| Crystal | Symmetry | Case | Functional | Remark | Result |
|---|---|---|---|---|---|
| Cu2Cr3TaS8 | P2/m | - | r²SCAN | not the ground state | density of states within about 0.4 eV of the Fermi level 0.132 states/eV per atom; spin polarisation near the Fermi level 14.46 %; largest spin moment on one atom 2.920 μB |
| BaSr2Zn4(100) surface | Immm | 8.8-Å-thick slab | HSE06 | - | theoretical band gap 0.00 eV |
| La6IrO12 | R-3 | neutral O vacancy (next to 4 La), 38-atom cell | PBEsol | - | theoretical widest gap near the Fermi level 1.512 eV; theoretical gap between filled and empty levels 0.049 eV |
| Ti5GaSi2 | I4/mcm | neutral Ga vacancy, 32-atom simulation cell, with respect to the elemental phases | LDA | doubtful: it includes the strain energy of another functional's geometry | formation energy 4.10 eV |
| BaSr2FeO5 | - | (010)-oriented slab, with a thickness of about 12 Å, orientation given in the ordered crystal's own axes | vdW-DF-cx | - | magnetic moment 0.43 μB/atom |
| HfZrNi2Ge4 | P4mm | - | MS0 | - | density of states within about 0.4 eV of the Fermi level 0.616 states/eV per atom |
| CuGa3As2Se2 | P-4m2 | Bi on the As site, 1 out of 8 | SCAN+rVV10 | doubtful: it includes the strain energy of another functional's geometry | substitution energy 1.31 eV |
| MnVB6 | Cm | - | PBEsol | - | volume 7.4 Å³/atom |